First-principles data

bare α-Al2O3 (0001) substrate, Cl atom (in BCl2; bonded to B, and to Al of the surface; one of 2 alike) of reacted BCl3 (split into BCl2 (on Al and O) and Cl (on Al)), coverage 0.73 per nm² by r2SCAN ΔSCF on r2SCAN+rVV10 geometries (remark: its lab check passed, but had no case like this; other products may be lower) -> core-level Cl 2p3/2 binding energy (from the vacuum level of the adsorbate-free surface, calibrated to one measured line) 204.91 eV
clean Ir(111), Cl atom (in Cl3OW; bonded to W) of reacted WOCl4 (split into Cl3OW (on Ir) and Cl (on Ir)), coverage 0.98 per nm² by PBEsol ΔSCF on r2SCAN+rVV10 geometries (remark: its lab check passed, but had no case like this; other products may be lower; a charge-transfer final state, so the main line may lie higher) -> core-level Cl 2p3/2 binding energy (from the Fermi level, calibrated to one measured line) 198.48 eV